Simulation summary

We ran DFT (r2SCAN) on tetragonal BaCaLa2Ir (P4/mmm) and found that its colour parameter L* is 78, its CIELAB a* is -3, its colour coordinate b* is 4 and its colour coordinate C* (CIELAB) is 5. We ran DFT (r2SCAN) on rhombohedral LaMnPt2 (R-3m) and found that its colour parameter L* is 76, its CIELAB a* is 1, its colour coordinate b* is 0.00 and its colour coordinate C* (CIELAB) is 2. We ran DFT (r2SCAN) on Ti2NbAl3 (Cmmm) and found that its colour parameter L* is 76, its CIELAB a* is 0.00, its colour coordinate b* is 1 and its colour coordinate C* (CIELAB) is 1. We ran DFT (r2SCAN) on orthorhombic La3Ni2Ge3 (Cmcm) and found that its colour parameter L* is 73, its CIELAB a* is -1, its colour coordinate b* is 1 and its colour coordinate C* (CIELAB) is 1. We ran r2SCAN+rVV10 on monoclinic Y4Sb2PSe (P2/m) and found that its colour parameter L* is 64, its CIELAB a* is 2, its colour coordinate b* is -2 and its colour coordinate C* (CIELAB) is 2. When hexagonal Mg3PtAl3Si2 (P-62m) is calculated with DFT (r2SCAN), the colour parameter L* is 81, the CIELAB a* is 3, the colour coordinate b* is 4 and the colour coordinate C* (CIELAB) is 5. When monoclinic PdPt2Te4 (C2/m) is calculated with DFT (r2SCAN), the colour parameter L* is 83, the CIELAB a* is 0.00, the colour coordinate b* is 11 and the colour coordinate C* (CIELAB) is 11. We ran DFT (r2SCAN) on Ca3Ni4Ga4 (I-43m) and found that its colour parameter L* is 76, its CIELAB a* is 1, its colour coordinate b* is 3 and its colour coordinate C* (CIELAB) is 3. When orthorhombic RhSe (Cmcm) is calculated with r2SCAN+rVV10, the colour parameter L* is 68, the CIELAB a* is -4, the colour coordinate b* is -5 and the colour coordinate C* (CIELAB) is 6. When tetragonal ScZn12 (I4/mmm) is calculated with DFT (r2SCAN), the colour parameter L* is 84, the CIELAB a* is -2, the colour coordinate b* is -4 and the colour coordinate C* (CIELAB) is 5. We ran DFT (r2SCAN) on CaZn2AlSi (Imm2) and found that its colour parameter L* is 76, its CIELAB a* is 1, its colour coordinate b* is -10 and its colour coordinate C* (CIELAB) is 10. We ran r2SCAN+rVV10 on orthorhombic La3ZnO (Imma) and found that its colour parameter L* is 84, its CIELAB a* is -4, its colour coordinate b* is 4 and its colour coordinate C* (CIELAB) is 6. We ran DFT (r2SCAN) on monoclinic La2PdSn2 (C2/m) and found that its colour parameter L* is 73, its CIELAB a* is -1, its colour coordinate b* is 2 and its colour coordinate C* (CIELAB) is 3. When rhombohedral Mg2Zn3Ge (R-3m) is calculated with DFT (r2SCAN), the colour parameter L* is 89, the CIELAB a* is 0.00, the colour coordinate b* is 3 and the colour coordinate C* (CIELAB) is 3. When orthorhombic Sr2Au3In (Fmmm) is calculated with DFT (r2SCAN), the colour parameter L* is 79, the CIELAB a* is -2, the colour coordinate b* is 0.00 and the colour coordinate C* (CIELAB) is 2. We ran DFT (r2SCAN) on orthorhombic Ca2Rh5B4 (Fmmm) and found that its colour parameter L* is 75, its CIELAB a* is 1, its colour coordinate b* is 5 and its colour coordinate C* (CIELAB) is 5. When BaHfZn4 (P6/mmm) is calculated with DFT (r2SCAN), the colour parameter L* is 76, the CIELAB a* is 0.00, the colour coordinate b* is 0.00 and the colour coordinate C* (CIELAB) is 0.00. When tetragonal Ba2AuIn4Ga3 (P-4m2) is calculated with DFT (r2SCAN), the colour parameter L* is 81, the CIELAB a* is 1, the colour coordinate b* is 0.00 and the colour coordinate C* (CIELAB) is 1. We ran DFT (r2SCAN) on hexagonal EuCo2Al9 (P6/mmm) and found that its colour parameter L* is 81, its CIELAB a* is -2, its colour coordinate b* is 3 and its colour coordinate C* (CIELAB) is 3. When tetragonal TaNb14In (P4/mmm) is calculated with DFT (r2SCAN), the colour parameter L* is 82, the CIELAB a* is 5, the colour coordinate b* is 7 and the colour coordinate C* (CIELAB) is 9. When SrPd3Si2 (Imma) is calculated with DFT (r2SCAN), the colour parameter L* is 73, the CIELAB a* is -7, the colour coordinate b* is 2 and the colour coordinate C* (CIELAB) is 7. We ran DFT (r2SCAN) on orthorhombic YCu10Zn2 (Fmmm) and found that its colour parameter L* is 85, its CIELAB a* is 6, its colour coordinate b* is 5 and its colour coordinate C* (CIELAB) is 8. We ran DFT (r2SCAN) on orthorhombic Y3Rh2Ge7 (Cmmm) and found that its colour parameter L* is 79, its CIELAB a* is 0.00, its colour coordinate b* is 0.00 and its colour coordinate C* (CIELAB) is 0.00. When MgIr2Ga (Fm-3m) is calculated with DFT (r2SCAN), the colour parameter L* is 73, the CIELAB a* is -2, the colour coordinate b* is -1 and the colour coordinate C* (CIELAB) is 2. We ran DFT (r2SCAN) on tetragonal Fe2Co4Zn2C (I4/mmm) and found that its colour parameter L* is 77, its CIELAB a* is 2, its colour coordinate b* is 7 and its colour coordinate C* (CIELAB) is 7. When monoclinic Bi2AuSe2 (P21/m) is calculated with r2SCAN+rVV10, the colour parameter L* is 77, the CIELAB a* is 0.00, the colour coordinate b* is -3 and the colour coordinate C* (CIELAB) is 3. When La2BC2 (C2/m) is calculated with DFT (r2SCAN), the colour parameter L* is 53, the CIELAB a* is 3, the colour coordinate b* is -4 and the colour coordinate C* (CIELAB) is 5. We ran DFT (r2SCAN) on tetragonal Mg5AuZn4 (P4/mmm) and found that its colour parameter L* is 94, its CIELAB a* is 2, its colour coordinate b* is 4 and its colour coordinate C* (CIELAB) is 5. We ran DFT (r2SCAN) on tetragonal ThAsSe (P4/nmm) and found that its colour parameter L* is 58, its CIELAB a* is 3, its colour coordinate b* is -9 and its colour coordinate C* (CIELAB) is 10. We ran r2SCAN+rVV10 on monoclinic Pt2IrSe6 (C2/m) and found that its colour parameter L* is 70, its CIELAB a* is 0.00, its colour coordinate b* is 0.00 and its colour coordinate C* (CIELAB) is 0.00. When Y3NiIr2In3 (P-62m) is calculated with DFT (r2SCAN), the colour parameter L* is 78, the CIELAB a* is -2, the colour coordinate b* is 2 and the colour coordinate C* (CIELAB) is 3. When rhombohedral Sc4HfZr3N8 (R-3m) is calculated with DFT (r2SCAN), the colour parameter L* is 81, the CIELAB a* is 14, the colour coordinate b* is 80 and the colour coordinate C* (CIELAB) is 81.